First-principles data

* Th3UO8 (Cmmm): r2SCAN (remark: the magnetic order is undecided) magnetic moment 0.17 μB per atom
* PtCaH6 (F-43m): r2SCAN magnetic moment 0.00 μB per atom